Computed values

r2SCAN run on aluminum nitride (No. 186), ordered alloy with indium at a site fraction x = 1/8 on the aluminum sublattice, hexagonal wurtzite, P3m1-symmetric Al7InN8 cell with no net charge, stretched along [0001], free of lateral and shear stress finished: bond distance r_Al–N (bond with the largest elongation, ε_tensile = 12.5%) = 2.230 Å, bond distance r_Al–N (bond with the largest elongation, ε_tensile = 14%) = 2.365 Å, bond distance r_Al–N (bond with the largest elongation, ε_tensile = 15%) = 2.428 Å